Calculated properties

## K₂PdSi₅S₁₂ (P4/nbm, No. 125), P_S
DFT-r2SCAN results
acceptor-related photoluminescence bandwidth (room temperature): 0.32 eV

## Ca2SnSe3 (C2/m), interstitial H
r2SCAN, against HSE06's band edges results
donor CTL below the CB minimum: 1.48 eV
acceptor transition level relative to the valence band maximum: 0.89 eV
deepest defect level measured from the nearest band edge: 0.89 eV
formation energy of H_i⁺ at the VBM: 1.10 eV

## K7Ba8Nb8(SH)S31 (P1)
HSEsol results
volume: 28 Å³ per atom

## TiNb₂S₆ (P6₃/mcm, No. 193)
RPBE results
remark: on (0001)
double-layer capacitance (RPBE): 11.0 μF/cm²
zero-charge potential calculated with the RPBE functional: 1.28 V

## Ag2InBSe4 (I-4)
DFT-r2SCAN results
density: 5.81 g/cc
energy relative to competing phases: 32 meV/atom
cohesive energy per atom: 3.38 eV per atom

## Mg₂Sn₃O₈ (R3̄m, No. 166)
a fit to the RPA's screening (on r2SCAN's bands) results
screening parameter: 1.40 Å⁻¹

## Al8Sb2Te9 (P21)
the study of doping limits (r2SCAN, against HSE06's band edges) results
VBM-referenced Fermi energy at the hole-doping limit: 0.80 eV
CBM energy minus n-type Fermi-level pinning energy: 0.37 eV
lower of the n-type and p-type doping limits: 0.37 eV

## pyrochlore Lu₂Ge₂O₇ (Fd3̄m, No. 227)
DFT-HSE06 results
εs: 18

## (001) NbTcO₆ surface (P4̄2₁m, No. 113)
r2SCAN+rVV10 results
remark: the crystal distorts in a learned potential
E_vac − E_VBM (semilocal DFT): 7.89 eV
electron affinity Eea calculated with a semilocal XC functional: 6.29 eV

## Zr₂SiAsSeS (P4̄m2, No. 115)
DFT (LDA) results
density: 6.31 g/cc
energy relative to competing phases: 46 meV/atom
density of states at the Fermi level: 0.25 per eV per atom

## Ba₄Sc₃O₈ (I4/mmm, No. 139)
DFT-r2SCAN results
highest magnetic moment on any atom: 0.20 Bohr magnetons
saturation magnetic polarisation Js: 0.00 T
min(E_non-FM) − EFM: -37 meV per magnetic atom

## (211) Sr₅CuIn₂ surface (Ima2, No. 46)
DFT-r2SCAN results
remark: on the first side of (211), N next to Sr, H to Cu and Sr
activation barrier Ea for NH₃(ads) dissociation calculated with the r2SCAN functional: 0.73 eV
r2SCAN TS energy for NH₃ dissociation relative to the gas-phase molecule and clean surface: -0.03 eV
r2SCAN final-state (FS) energy of NH₃ split into neighbouring adsorbates: -1.96 eV

## TlIn₅GaO₉F₃ (P1, No. 1), Vac_F
a hydrogen-like model (on r2SCAN+rVV10's band mass) results
remark: a hydrogen-like estimate
EC − ED (DD-RSH-CAM): 0.02 eV
DD-RSH-CAM energy separation between the deepest fluorine vacancy level and the closer band edge: 0.02 eV

## BaCr10O15 (Cmce)
PET-OMat corrected by r2SCAN+U, by classical dynamics results
remark: an upper limit
log10 of the O tracer diffusion coefficient (or its upper bound) at 1200 K with 2% O vacancies, from MD with a DFT-corrected potential: -8.46 cm²/s
log₁₀ σ_O (ionic, 1200 K, 2% of O sites vacant, value or upper limit): -2.95 log₁₀ of S/cm

## NaGdO₂ (I4₁/amd, No. 141)
DFT-r2SCAN results
formation energy per atom: -3.0 eV per atom

## Ca₂MgSe₂F₂ (R3̄m, No. 166)
DFT-HSE06 results
calculated minimum direct band gap: 3.75 eV
calculated band gap including spin-orbit coupling: 3.62 eV

## BaIrSi (P2₁3, No. 198)
DFT-r2SCAN results
formation energy per atom: -0.8 eV per atom

## 6H-BaTcO₃
DFT-r2SCAN results
density: 6.93 g/cc
energy relative to competing phases: -73 meV/atom
cohesive energy per atom: 5.77 eV per atom

## Nb4VS4 (I4/m)
DFT-r2SCAN results
bulk modulus B0: 144 GPa

## D022 HfGa3 (I4/mmm)
DFT-r2SCAN results
bulk modulus B0: 114 GPa

## MnTi₂N₃ (Cm, No. 8)
DFT-r2SCAN results
remark: the magnetic order is undecided
highest magnetic moment on any atom: 3.37 Bohr magnetons
saturation magnetic polarisation Js: 0.00 T
magnitude of the spin polarisation of the Fermi-level density of states: 0.00 %

## LiTi₇V₇O₂₄(SO₄) (P1, No. 1)
r2SCAN+U results
highest magnetic moment on any atom: 1.56 Bohr magnetons
saturation magnetic polarisation Js: 0.32 T
min(E_non-FM) − EFM: 1 meV per magnetic atom

## (110) Sr₃LaO₄ surface (P4/mmm, No. 123)
r2SCAN+rVV10 results
specific surface energy: 0.7 J m-2

## AgCo₂O₄ (Fd3̄m, No. 227)
DFT-r2SCAN results
calculated Eg: 0.0 eV

## cubic SrZrO₃
DFT-HSE06 results
calculated Eg: 4.9 eV

## NiAlCrO₄ (Imma, No. 74)
r2SCAN+U results
total magnetic moment per atom: 0.0 μ_B/atom

## Sc2Fe2RuAl (C2/m), (100) surface
DFT-r2SCAN results
electron work function: 3.7 eV

## AlSI (Pca2₁, No. 29)
HSE06+D3 results
volume: 29 Å³ per atom

## (022̄1) ScTaMnCo₃ surface (R3m, No. 160)
DFT-r2SCAN results
specific surface energy: 2.3 J m-2

## (102) ordered Ga₀.₅Al₀.₅Sb surface (I4̄2d, No. 122)
r2SCAN+rVV10 results
specific surface energy: 0.7 J m-2

## Co3NiCu8 (P3m1)
DFT-r2SCAN results
formation energy per atom: 0.0 eV per atom

## rock-salt PbSe (Fm3̄m, No. 225)
r2SCAN+rVV10 results
calculated minimum direct band gap: 0.56 eV
experiment: smallest direct gap 0.29 eV (rocksalt, 300 K)